Computed values

the reaction Mo(CH2CHCHCH2)3(g) + 3/2 (CH3)2NNH2(g) → Mo(s) + 3/2 CH3NCH2(g) + 21/4 C2H4(g) + 3/2 HCN(g) was studied in ωB97M-V with measured sublimation enthalpies (remark: this method missed its lab check), where its 298 K reaction enthalpy equals 0.86 eV.
Within ωB97M(2) with measured sublimation enthalpies and rev-vdW-DF2's formation energy of the solid, the reaction 13/4 [AlCl3]2(g) + TiI4(g) + 13/2 H2(g) → Al3Ti(s) + 13/4 AlCl2I(g) + 1/4 AlI3(g) + 13 HCl(g) (remark: the same calculation in ωB97M-V missed its lab check) is found to have a 298 K reaction enthalpy of 16.52 eV.
Within CCSD(T) with measured sublimation enthalpies and rev-vdW-DF2's formation energy of the solid, the reaction MoBr4(g) + 4 SiH4(g) → MoSi2(s) + 2 SiBr2(g) + 8 H2(g) is found to have a 298 K reaction enthalpy of -2.19 eV.
Within CCSD(T) with measured sublimation enthalpies and rev-vdW-DF2's formation energy of the solid, the reaction Ni(dmap)2(g) + 6 SiH2Cl2(g) → NiSi2(s) + 2 CH3N(CH3)CH2C(CH3)O(g) + 4 SiHCl3(g) + 5 H2(g) (dmap: 1-dimethylamino-2-propoxide) is found to have a 298 K reaction enthalpy of -0.31 eV.